First-principles data

When the reaction HfHCp(NH)* → HfH(Cp)* + NH* on Hf/N-terminated HfN(100) is calculated with harmonic transition-state theory on RPBE//rev-vdW-DF2, the log10 of the forward rate coefficient in s⁻¹ at 200 °C is -9.4, the log10 of the forward rate coefficient in s⁻¹ at 300 °C is -5.5, the log10 of the forward rate coefficient in s⁻¹ at 400 °C is -2.8 and the common logarithm of the rate constant of the back reaction in s⁻¹ per site, at 300 °C and unit coverages is 9.5. We ran PBEsol on a Ti vacancy in a stack of amorphous HfO2 between TiN(001) electrodes with 5.2 more O per nm² (4.3 Å inside the electrode from interface 1, at a site bonded to 6 N, 8.6×10¹³ per cm²) (remark: one site in one model; only its sign was checked against measurements) and found that its shift in electron barrier height (positive if the EWF increases) is 0.06 eV. When a Cᵢ-Vac_V pair in Al₃V intermetallic (space group I4/mmm, tetragonal) (D022 structure) is calculated with r²SCAN (remark: not checked against measurements; probably only metastable against splitting into two defects), the relative formation energy of C (most stable site = 0) under extreme Al-rich conditions, at which a native defect forms at no energy cost is 0.47 eV, the relative formation energy of C (most stable site = 0) under extreme V-rich conditions, at which a native defect forms at no energy cost is 2.87 eV and the relative formation energy of C (most stable site = 0) at chemical potentials midway between the two limits is 1.67 eV. When the reaction H2O2* → 2 OH* on Ir(111) precovered with 1.9 hfac per nm² (1.61 nm² cell, hfac: hexafluoroacetylacetonate) is calculated with harmonic transition-state theory on RPBE//rev-vdW-DF2 (remark: the saddle has no imaginary mode on a rigid slab; any barrier to entering the layer is left out; the saddle is mainly another motion than the bond's breaking), the common logarithm of the reaction probability per surface collision from the gas phase at 300 °C, layer blocking not included is -8.1. We ran r2SCAN+rVV10 on the IrO₂/o-Hf₀.₅Zr₀.₅O₂/IrO₂ stack in short circuit ((001)-oriented Pca2_1 film, O-terminated (100) electrodes) (8 cation planes thick, ordered alloy, rutile IrO2 strained to fit the film, abrupt single-domain model, polarization counted from cubic fluorite, with 1/2 O removed for each outermost cation at its top interface, polarized away from the top interface) (remark: not checked against measurements) and found that its out-of-plane polarisation at the film centre normalised to the bulk value is 83 %. When an N atom (in a molecule with no bond to the surface; bonded to 2 C and Zr; accepting an H bond from O; one of 3 alike) of intact adsorbed ZrCp(NMe2)3 on α-cristobalite SiO2(101) with 4.9 single silanols per nm² (coverage 0.61 per nm²) is calculated with r2SCAN on r2SCAN+rVV10 geometries (remark: at best metastable, as a reacted form is lower), the Q_Bader of N (ground state) is -1.29 e, the final-state partial charge on N from Bader analysis, including the charge of the core hole is -1.20 e, the core-hole-induced increase in the adsorbate's Bader electron count (overestimates CT) is 0.14 and the spread of initial-state N 1s binding-energy shifts over like sites (maximum minus minimum) is 0.28 eV. We ran r2SCAN+rVV10 on tetragonal Hf₀.₅Zr₀.₅O₂:Ba,W (P42/nmc, 6.25% Ba and 6.25% W relative to all cations) (stress-free, one quasi-random Hf14Zr14Ba2W2O64 cell) (remark: the tetragonal cell is distorted, and is tetragonal only on average) and found that its average Bader charge per Ba atom is 1.55 e, its average Bader charge per Hf atom is 2.73 e, its average Bader charge per Zr atom is 2.69 e, its average Bader charge per W atom is 3.09 e and its average Bader charge per O atom is -1.33 e. When a shorted capacitor of wurtzite Al0.67Sc0.33N (0001) between Pt(111) electrodes (8 cation planes thick, ordered alloy with zigzag chains of the rarer cation, fcc Pt strained to fit the film, single domain, with 1/3 F added for each outermost cation at its top interface, at the bottom electrode) is calculated with PBEsol with a finer k-mesh on r2SCAN+rVV10 geometries (remark: the same calculation in r2SCAN+rVV10 missed its lab check; an interface reacted; includes any change in the interface's bonding), the change in the interfacial barrier EC − EF on ferroelectric switching (P away from minus toward the electrode) is -0.43 eV. We ran HSE06 ΔSCF on r2SCAN+rVV10 geometries on a surface O atom (bonded to 2 Al, and to N of the adsorbate; accepting an H bond from O; level with the adsorbate-free surface's top heavy atom) beside reacted atomic N (turned into NH (with H from the slab, on O)) on hydroxylated α-Al₂O₃(0001) (15.3 bridging OH/nm²) (coverage 0.73 per nm²) (remark: its lab check passed, but had no case like this; other products may be lower) and found that its O 1s BE (vs. E_vac of the adsorbate-free surface, one-point calibration to experiment) is 536.56 eV and its O 1s CLS relative to the substrate component is 2.40 eV. When the band of the bend of CH bonded to two C and two Co (the lower in wavenumber of 2 such; one mode per cell) at the reacting site after the step aniline → NHPh* + H* (aniline dissociates at a bond to H) on pristine Co(0001) slab (0.8 nm² cell) is calculated with PBEsol (remark: not checked against measurements; the product may have lower forms), the infrared intensity per cell for polarization perpendicular to the surface is 0.4 km/mol. When the reaction Al(Me-amd)* → Al* + Me-amd* on Al/Cu-terminated η2-CuAl(001) (axes b < c < a) (Me-amd: N,N'-dimethylacetamidinate) is calculated with harmonic transition-state theory on r2SCAN+rVV10//rev-vdW-DF2 (remark: the same calculation in rev-vdW-DF2 missed its lab check on barriers; the barrier may be far too high, as the path may not begin at the reactant's lowest pose; DFT didn't follow the whole path), the log10 of the forward rate coefficient in s⁻¹ at 200 °C is 7.4, the log10 of the forward rate coefficient in s⁻¹ at 300 °C is 8.6, the log10 of the forward rate coefficient in s⁻¹ at 400 °C is 9.4 and the common logarithm of the rate constant of the back reaction in s⁻¹ per site, at 300 °C and unit coverages is 4.2. When the removal of one surface atom as H2O(g) on initially bare monoclinic WO3(001), after adsorbing 3.7 HCl per nm² (1.08 nm² cell) is calculated with rev-vdW-DF2//r2SCAN+rVV10 (remark: not checked against measurements; an upper bound), the lowest removal energy found among the sites, with any ligands supplied by the surface is 2.12 eV. We ran r²SCAN on wz-Zn₀.₆₇Mg₀.₃₃O with Si and compensating vacancies on 2.08% and 2.08% of the cation lattice sites, respectively (stress-free, one quasi-random Zn30Mg16SiO48 cell) (remark: not checked against measurements) and found that its static relative permittivity εr normal to c at constant strain is 7.69 and its static dielectric constant parallel to c at constant strain, ε∥^S is 8.67. When gaseous IrBr (name: iridium monobromide) is calculated with G0W0@ωB97X-D3(BJ)//ωB97X-D3(BJ) (remark: not checked against measurements), the binding energy of occupied level 7 counted down from the HOMO, degenerate levels counted once is 10.0 eV, the binding energy of occupied level 8 counted down from the HOMO, degenerate levels counted once is 10.7 eV, the binding energy of occupied level 9 counted down from the HOMO, degenerate levels counted once is 10.7 eV, the binding energy of occupied level 10 counted down from the HOMO, degenerate levels counted once is 11.3 eV, the binding energy of occupied level 11 counted down from the HOMO, degenerate levels counted once is 11.7 eV and the binding energy of occupied level 12 counted down from the HOMO, degenerate levels counted once is 12.0 eV. When the reaction Rh(CH2CHCHCH2)(Cp)* → Rh(cyclo[CCHCHCHCH])(CH2CHCHCH2)* + H* on Rh(111) precovered with 12.7 H per nm² (1.57 nm² cell) is calculated with harmonic transition-state theory on rev-vdW-DF2 (remark: this method missed its lab check on clean surfaces' barriers; the barrier may be too high, as the path starts above the reactants' lowest state; may be too fast, as any rise to the separated fragments isn't counted), the common logarithm of the reaction probability per surface collision from the gas phase at 300 °C, layer blocking not included is 0.0. We ran r²SCAN on a P_Si-Oᵢ pair in β-Si₃N₄ (net spin 1 μB at charge -2 and 0 μB at charge -3, in a metastable form at charge -2) (remark: it has rearranged away from the named sites; one charge is never the lowest (negative U); such values missed their lab check) and found that its FWHM at 0 K of the luminescence from electron capture by a centre of charge -2 is 0.71 eV and its luminescence band width at 0 K for capture of a hole by the defect with charge -3 is 0.50 eV. When reacted N2O (split into N2 (with no bond to the surface) and O (on Si)) on Si₀.₅Ge₀.₅(100) with all dimers as OH–Si–Ge–H, alternating in orientation along the row (coverage 0.82 per nm²) is calculated with r2SCAN on r2SCAN+rVV10 geometries (remark: one random arrangement of the alloy; other products may be lower), the vacuum level with the adsorbate relative to that of the adsorbate-free surface is 0.17 eV. We ran r2SCAN+rVV10 on the band of the umbrella of CH3 bonded to N (2 modes per cell) at the reacting site after the step SiMe3(NMe2) → SiMe3* + NMe2* on clean p(2×2)-reconstructed Ge(100) surface with asymmetric dimers (1.3 nm² cell) (remark: the product may have lower forms) and found that its ω_harm (intensity-weighted mean) is 1437 1/cm and its harmonic frequency with H replaced by D is 1042 1/cm. When the N_O defect in cassiterite (SnO₂) (net spin 1 μB at charge +4 and 2 μB at charge +3, in a metastable form at charge +4) is calculated with HSE06 (remark: it has rearranged away from the named sites; the same atoms are lower as another defect; one charge is never the lowest (negative U); an unsure charge correction; one vibration describes it poorly; such values missed their lab check), the effective phonon frequency ħΩ for charge state +4 in the +4/+3 configuration coordinate diagram is 67 meV and the effective phonon frequency ħΩ for charge state +3 in the +4/+3 configuration coordinate diagram is 32 meV. When the Ti_B defect in c-BN (charge 0, spin 1/2, about D2d symmetry, nucleus: B with 4 N at 1.56 to 1.57 Å, 3.61 Å from the atom with the most spin, mean of 4 alike) is calculated with r2SCAN on HSE06 geometries, the e²qQ/h for ¹¹B is -0.05 MHz and the Voronoi spin population of the atom is 0.000 electrons. When a Ge_Zr-N_O pair in monoclinic ZrO₂ (charge +4, at a 3-fold site of O, C1 symmetry, local vibrational mode: the 2nd highest of 2, mainly a stretch of O-N) is calculated with r²SCAN (remark: its lab check passed, but had no case like this), the isotopic shift in harmonic frequency on replacing the defect's ¹⁴N with ¹⁵N is -22.0 1/cm and the Δω_harm (¹⁶O → ¹⁸O at an O site 1.35 Å from the defect N) is -17.1 1/cm. When an In atom (bonded to 5 O; 3.52 Å from the defect) at an O vacancy holding two H (charge 0; as two H on metals; the missing O was bonded to 4 Zn; nearest metals Zn at 1.7 Å, Zn at 2.0 Å, Zn at 2.1 Å, Zn at 2.6 Å and In at 3.1 Å) in amorphous In-Zn oxide (In:Zn = 1:5) is calculated with r²SCAN (remark: not checked against measurements; a learned potential made the glass; with the core hole its sign may differ), the initial-state In 1s core-level shift (CLS) from the mean In binding energy in the defect-free film is 0.04 eV and the ΔEB(In 1s, initial state) with respect to the same site in the defect-free cell is 0.05 eV. When the reaction Ge-Ge + HCl → Ge-Cl + H-Ge of one molecule with one Ge-Ge bond in GeSe (amorphous) (at one 2.52 Å bond picked as typical, with the attacked Ge bonded to 4 Ge, and the leaving Ge to 2 Se and 2 Ge at angles of 85°, 114° and 120° to the bond) is calculated with r2SCAN on r2SCAN+rVV10 geometries (remark: not checked against measurements; a learned potential made the glass), the initial-state energy (molecule next to the bond) referenced to the free gas and the bare glass is 0.82 eV. When gaseous CoCp(C2Me2) (name: (2-butyne)(cyclopentadienyl)cobalt) is calculated with PBE0-D3(BJ)//ωB97X-D3(BJ) (remark: not checked against measurements; a ground state's spin is unsure), the vertical IP is 7.14 eV, the adiabatic ionization energy (AIE) is 6.52 eV, the EA_vert is 0.29 eV and the adiabatic EA is 0.60 eV.